1. a shorted capacitor of polar (Pca21) Hf0.5Zr0.5O2 (001) between N-ended ZrN(111) electrodes, 8 cation planes thick, ordered alloy, rock-salt ZrN strained to fit the film, abrupt single-domain model, polarization counted from cubic fluorite, planes counted from the interface that the polarization points away from: r2SCAN+rVV10 (remark: not checked against measurements; the electrode is strained by up to 6.7%; an electrode reconstructed) mean Bader charge per cation in cation plane 7 2.64 e, mean Bader charge per cation in cation plane 8 2.54 e
2. gas-phase silylation Ni(CH2CHCH2)Cp + SiHCl3 → Ni(SiCl3)Cp + CH3CHCH2: ωB97X-D3(BJ) (remark: a ground state's spin is unsure) Ni-Si distance (new bond, first product) 2.29 Å, MBO of the newly formed Ni–Si bond in product 1 0.92, net atomic charge of Ni in the first product by Hirshfeld partitioning 0.21 e
3. Si(111) surface with all other sites capped by H, band of the antisymmetric deformation of BH3 bonded to Si (the lower in wavenumber of 2 such; one mode per cell) at the reacting site after the step B2H6(g) → BH3* + BH3(g) (at two neighbouring top atoms (bare Si and bare Si)), A_cell = 1.2 nm²: rev-vdW-DF2 (remark: the product may have lower forms) harmonic wavenumber 1018 cm^-1
4. In2O3 with an amorphous structure, O atom (of a hydroxyl; neighbours In at 2.17 Å (which has 4 O), In at 2.19 Å (6 O); H at 0.975 Å; 0.97 Å from the defect) at interstitial H (charge -1; as a hydroxyl; nearest metals In at 2.5 Å, In at 2.6 Å, In at 2.7 Å, In at 2.9 Å and In at 3.0 Å): HSE06 on r2SCAN geometries (remark: such values missed their lab check; a learned potential made the glass; it may ionize in a larger cell; metals trap two of the electrons, and in HSE06 such forms are almost never as stable as charge +1) electric quadrupole coupling constant C_Q of the O-17 nucleus -5.60 MHz, quadrupolar asymmetry parameter ηQ 0.28
5. gaseous SbH2(NiPr2), name: (diisopropylamido)dihydridoantimony: PBE0-D3(BJ)//ωB97X-D3(BJ) (remark: not checked against measurements; the ion is at best metastable) adiabatic ionization potential 7.03 eV, AEA -0.16 eV, first VDE of the corresponding monoanion 1.18 eV
6. TiAlN2 in I4_1/amd, vacancy-mediated rhodium diffusion, ordered compound, not a random alloy, X_N–V_N pair (X = migrating atom): RPBE on r2SCAN geometries (remark: not checked against measurements) solute–vacancy binding enthalpy at 0 K (positive when the pair is bound) 0.95 eV
7. oxygen vacancy (V_O) close to the interface between amorphous HfO2 and amorphous SiO2 (model 2), 5.3 Å into the amorphous SiO2 from interface 1, total charge 0, reaction: Si-Si + H2 → Si-H + H-Si: r2SCAN meta-GGA (remark: one path at one site in one model; not checked against measurements) Ea (forward) 1.81 eV, back-reaction barrier, Eb,rev 2.97 eV, reaction energy, ΔE -1.17 eV
8. O vacancy with added N near the amorphous Al2O3/amorphous InGa3Zn2O8 interface, 0.8 Å into the a-InGa3Zn2O8 from interface 2: r2SCAN meta-GGA (remark: one site in one model; shallow levels aren't counted; the passivant doesn't stay bonded at the defect; includes a wider rearrangement of the stack; a more oxidized form may be more stable) stable charge state at the VBM of amorphous InGa3Zn2O8 5 e
9. zincblende InP in F-43m, complex of a phosphorus-site vacancy and silicon on the indium site, charge 0, atom: Si with 3 P at 2.34 to 2.35 Å, part of the defect: HSE06 ΔSCF on r2SCAN geometries (remark: such values missed their lab check; one k-point can split like atoms by about 0.3 eV; the frozen core may make Si's shifts 10 to 20% too large) Si 2p core-level shift with respect to Si_In in the +1 charge state -1.68 eV
10. single F atom bound to the Si-terminated tetragonal WSi2(112) slab already carrying 4.8 Cl adatoms per nm², lateral cell area: 1.24 nm²: optB88-vdW//rev-vdW-DF2 (remark: the same calculation in rev-vdW-DF2 missed its lab check on clean surfaces; the surface itself rearranges; the layer rearranges into a higher form than its reference, and a lower one may exist) ΔE_ads (negative for stable adsorption) -4.97 eV, adsorption energy penalty vs. the clean surface (positive = weaker binding) 0.67 eV
11. cubic diamond (C), complex of a substitutional silicon atom and a substitutional magnesium atom, charge +1, spin 1/2, about Cs symmetry, nucleus: C with 3 C at 1.47 to 1.66 Å and 1 Mg at 1.82 Å, 2.97 Å from the atom with the most spin, mean of 2 alike: r2SCAN on HSE06 geometries (remark: probably depends on the cell's size; in a test radical the isotropic part was over 25% off the all-electron value) ¹³C Fermi contact term a 6.64 MHz, dipolar ¹³C hyperfine coupling constant T (A∥ = a_iso + 2T) 4.81 MHz
12. SiGe (F-43m) with S on 3.12% of the Si sites (7.3×10²⁰ cm⁻³), ordered alloy, periodic array of neutral dopants, at the undoped r2SCAN lattice, site symmetry -43m, no spin-orbit coupling: TASK on r2SCAN geometries (remark: not checked against measurements; another form is close in energy, and other methods may prefer it; its carriers are neither clearly free nor bound) valence-band shift ΔEv relative to the undoped crystal, aligned at the host cores -0.109 eV, spectral weight PKm(k) of the valence band edge state 95 %, projection of the VBM state onto S 1.9 %
13. N adatom on Ru(0001) already carrying 5.9 Cl atoms/nm², lateral cell area: 1.02 nm²: RPBE//rev-vdW-DF2 (remark: the same calculation in rev-vdW-DF2 missed its lab check on clean surfaces) formation energy w.r.t. NH3(g) + H2(g) 0.59 eV, adsorption energy penalty vs. the clean surface (positive = weaker binding) 0.54 eV
14. indium gallium oxide (amorphous, 1 In per 2 Ga), In atom (bonded to 6 O; 2.47 Å from the defect) at interstitial H (charge -1; as a hydroxyl; nearest metals In at 2.5 Å, In at 2.5 Å, In at 2.5 Å, Ga at 2.9 Å and Ga at 3.1 Å): LAK on r2SCAN geometries (remark: such values missed their lab check, which had only other elements; a learned potential made the glass; metals trap two of the electrons, and in HSE06 such forms are almost never as stable as charge +1; includes a lasting rearrangement of the glass) ¹¹⁵In quadrupolar coupling constant C_Q 176 MHz
15. a-HfO2 with an areal fluorine density of 6.7×10¹⁴ cm⁻², ligand transfer F* + Ga(CH3)3 → CH3* + GaF(CH3)2, which hands CH3 to a top Hf atom (originally bonded to 5 F and 1 O), A = 1.19 nm² per surface cell: ωB97M-V//r2SCAN+rVV10 (remark: not checked against measurements; one patch of a glass that a learned potential made; the surface is metastable, as it has a lower form) energy of the most stable bound state found, relative to the separated reactants -1.26 eV, reaction energy from the strongest-bound state located to the separated products 2.20 eV
16. elementary step *SiFI2 → *SiFI + *I on tetragonal-phase MoSi2(110) with mixed Mo/Si termination: RPBE//rev-vdW-DF2 (remark: not checked against measurements) energy of reaction with all species adsorbed separately 0.15 eV
17. N2 on pristine TiN(111) with an outermost Ti layer, adsorbed without dissociation, 1.08/nm²: r2SCAN+rVV10 (remark: the slab's magnetism is unchecked; the slab's magnetism is probably much exaggerated) shortest bond from adsorbate N to surface Ti 2.00 Å, largest adsorption-induced change in N-N bond length 0.260 Å
18. SiO2 (amorphous, 1.4 free OH/nm²), one impact of a neutral 5 eV F atom, incidence along the surface normal, lateral distance 0.34 Å to the O atom 0.6 Å below the top and 1.46 Å to the Si atom 1.2 Å below the top, slab temperature 0 K, at peak projectile force: r2SCAN+rVV10 on r2SCAN geometries (remark: not checked against measurements; one trajectory, not a mean; a learned potential made the glass) P.E. w.r.t. the resting slab and a non-interacting projectile 2.06 eV
19. threefold-coordinated Ge atom bonded to two Ge and one O, close to the Al2O3/Ge(001) interface, 0.3 Å into the Ge from interface 2, the lower (001) face of Ge against Al2O3, total charge 0, reaction: Ge-H → H in one of that atom's back bonds: HSE06 + transition-state theory with a kT/h prefactor (remark: one path at one site in one model; the bonds that change differ from those named; the products have a lower arrangement; not checked against measurements) log10 of the reverse-reaction rate per second with zero-point vibrational energy correction, 125 °C 8.9, log10 of the reverse-reaction rate per second with zero-point vibrational energy correction, 400 °C 10.7
20. fluorinated anatase TiO2(001) carrying 4.7 atop F per square nanometre, after uptake of 3.1 HF per square nanometre, A = 1.28 nm² per surface cell: r2SCAN+rVV10 (remark: a rebuilt layer, which a real surface needn't reach) initial-state mean Bader charge of the surface oxygen atoms that go on to bond 2 added H -1.08 e, q_O from Bader analysis, averaged over surface O with 2 bonded added H, after modification -1.21 e, mean O–Ti back-bond length before modification, for back bonds that stay intact, surface O bonded to 2 of the added H 1.825 Å, mean interatomic distance along intact O–Ti back bonds in the modified surface, for surface O binding 2 added H 2.170 Å
21. monoclinic ZrO2, carbon on the oxygen site, O site, CN = 3 (Zr), d_avg = 2.09 Å, M = 0 μB (q = +6), 1 μB (q = +5): DD-r2SCAN (remark: it has rearranged away from the named sites; one charge is never the lowest (negative U); an unsure charge correction) ΔQ (+6/+5) 2.48 amu^½ Å, maximum displacement of any atom between the q = +6 and q = +5 geometries 0.26 Å
22. H interstitial near the o-Hf0.5Zr0.5O2(100)/a-SiO2 interface, within amorphous SiO2, 1.8 Å off interface 1, attached to 1 O in charge state q = +1, to 1 Si in charge state q = -1: HISS (remark: one site in one model; the same calculation in HSE06 missed its lab check) (+1/-1) charge transition level above the VBM of orthorhombic Hf0.5Zr0.5O2 4.36 eV
23. gaseous GeH2F, name: fluorogermyl radical: binary-encounter-Bethe (BEB) theory on G0W0 levels//ωB97X-D3(BJ) (remark: this method missed its lab check) peak electron-impact TICS 5.21 Å²
24. a parallel bilayer of WS2 sliding from AbA BcB to AbA CaC stacking, at -2% biaxial strain, sites lettered from the bottom, anions in capitals: optB86b-vdW (remark: not checked against measurements; this method probably binds layers somewhat too strongly) interlayer cohesive energy 25.15 meV/Å², sliding energy barrier 13.36 meV per unit cell, lateral sliding barrier divided by the in-plane cell area 1.600 meV/Å²